DFT results

Task: estimate the HISS+SOC result for LaInPo₂ (110) [Amm2, no. 38] (t_film = 9.7 Å).
Answer: electron affinity 3.12 eV

Q: What does DFT (r2SCAN) give for Ti₂NbGe₂ (100) [P4/mbm, no. 127] (t_film = 10.2 Å)?
A: The mean NN distance is 2.589 Å, the film thickness t from the outermost nuclear positions is 8.880 Å and the shortest interatomic distance is 2.539 Å.

Task: estimate the DFT (r2SCAN) result for LaRuGe₃ (100) [I4mm, no. 107] (t_film = 6.6 Å).
Answer: average DOS within approximately ±0.2 eV of the Fermi level 0.498 states/eV per atom

Q: What does PBEsol+DMFT give for NaTi₂O₄ [Fd3̄m, no. 227]?
A: The largest lasting magnetic moment of any d shell in the paramagnetic regime is 0.205 Bohr magnetons and the maximum instantaneous local moment of a d shell is 1.248 Bohr magnetons.

Task: estimate the DFT-PBEsol result for a neutral Sn vacancy (site 1 of 5) in Sn7Ge2Si7 [P2] (32-atom cell, from the pure elements) (remark: doubtful: a label or description may not fit the structure that was computed).
Answer: formation energy 1.77 eV

Task: estimate the PET-MAD-S 1.6 (machine-learned potential) result for PdAgSn₄ (101) [P4/mmm, no. 123] (t_film = 11.4 Å).
Answer: γ_surf 0.54 J/m2

Task: estimate the DFT-PBEsol result for copper replacing platinum (CuPt) (12-fold site) in CaPt₇Bi₂P₂ [I4/mmm, no. 139] (substituted fraction x = 1/14).
Answer: energy of substitution 0.78 eV

Q: What does DFT (r2SCAN) give for MoBiO₄ [Pnc2, no. 30] (remark: doubtful: differences from other cells or methods may come from unequal k-meshes, smearings or other settings)?
A: The maximum spin magnetic moment on a single atom is 0.549 Bohr magnetons.

Q: What does SevenNet-0 (machine-learned potential) give for TiRh₃ (0001) [P6₃/mmc, no. 194] (t_film = 10.8 Å)?
A: The γ_surf is 1.73 J/m2.

Q: What does hybrid DFT (HSE06) give for BaSO₄ (001) [Pnma, no. 62] (t_film = 3.6 Å)?
A: The calculated band-gap energy is 5.91 eV.

Q: What does DFT-PBEsol give for a neutral vacant oxygen site (VO) (site 1 of 5) in CoBiAsO₅ [P1̄, no. 2] (supercell of 32 atoms) (remark: doubtful: the cell isn't fully relaxed)?
A: The total magnetic moment per cell is 12 Bohr magnetons and the maximum spin magnetic moment on a single atom is 2.530 Bohr magnetons.

Q: What does vdW-DF3-opt1 give for HfNbS2Te2 [Cm]?
A: The calculated band-gap energy is 0.00 eV.